Simulation summary

Within LDA, SbSnTa₆ [F4₁32, cubic] (2 + 2 superlattice) is found to have a heat of formation of -0.11 eV atom⁻¹.
A 2D sheet of GaS (two layers, turned 180°, S over Ga) was studied in HSE06@PBE, where its VBM depth below vacuum equals 6.45 eV.
Mg₄S₂SeTe [Pm, monoclinic] was studied in PET-MAD-S 1.6 (machine-learned potential), where its G_VRH equals 16.97 GPa, its E_Hill equals 45.60 GPa, its maximum zone-centre vibrational frequency of the computational cell equals 350.1 cm⁻¹, its Hill-averaged Poisson ratio equals 0.344, its polycrystalline P-wave velocity equals 4.929 km/s and its aggregate shear-wave velocity VS equals 2.407 km/s.
AlGaN₃Sc [I4mm, tetragonal] was studied in PET-OMat-S (machine-learned potential), where its bulk modulus B equals 210 GPa.
Within PBE+D3(BJ), a sheet of Pt2STe is found to have a DOS within ~0.2 eV of EF of 0.570 states/eV per atom.
ZrWN2 [P-6m2] (2 + 2 superlattice) was studied in SevenNet-l3i5 (machine-learned potential), where its volume equals 11.4 Å^3/atom.
Cd₂MgO₄Zn [P4̄m2, tetragonal] (1 + 1 superlattice) was studied in BLYP (remark: doubtful: it includes the strain energy of another functional's geometry), where its heat of formation equals -1.62 eV atom⁻¹.
AsIn₄P₂Sb [Pmm2, orthorhombic] (2 + 2 superlattice) was studied in PET-MAD-S 1.6 (machine-learned potential), where its volume equals 28.5 Å^3/atom.